compound & symmetry & case & functional & theoretical electronic band gap [eV] \\
\hline
ZrAlSiN & P6$_3$mc & at the lattice parameters of AlTiSiN & HSE06 & 0.00 \\
Al2PAs & P3m1 & -1.5% uniaxial strain along [0001] & EV93 & 2.05 \\
AgSbS & C2/m & at 4.5 GPa & revTPSS & 0.00 \\
TlSbTeO$_6$ & P312 & +1% equibiaxial strain in (0001) & HSE06 & 2.66 \\
Ni$_2$W & Cmcm & - & HSE06 & 0.00 \\
W2IrCo & I4/mmm & on the lattice of W2IrRh & vdW-DF-cx & 0.00 \\
Pt$_3$Al & Pm$\bar{3}$m & - & PBEsol & 0.00 \\
BiZnAsSe & R3m & - & HSE06 & 0.57 \\